crystal  space group  case  method  result
Sr6La6RhPd24Zn8  Pm-3m, no. 221  -  r2SCAN  V/N 20.3 Å³ per atom
Ta2NbCo3Si3  Imm2, no. 44  -  r2SCAN  bulk elastic modulus 215 GPa
NaNO3 (nitrate of soda)  Pnma, no. 62  (0 1 1)-oriented surface  r2SCAN+rVV10  surface energy 0.29 J m⁻²
Y2MnIrO6  P2_1/c, no. 14  -  HSE06  calculated smallest direct gap 2.07 eV; ρ 7.68 g/cm³; signed distance to the hull of all other phases (positive above) 52 meV per atom